DFT results

r2SCAN run on ZrRuPtZn (space group Pmmm) finished: mean density of states in a window of roughly ±0.2 eV centred on E_F = 0.171 states/eV per atom, mean Fermi speed = 5.778 10⁵ m/s, Drude ħω_p (rms average over x, y and z) = 3.429 eV, (ρλ)_avg over directions = 29.14 10⁻¹⁶ Ω m²
rSCAN run on TiV2Au (space group F-43m, #216), on the lattice of TiV2Ir finished: mean density of states in a window of roughly ±0.2 eV centred on E_F = 1.141 states/eV per atom, mean Fermi speed = 2.368 10⁵ m/s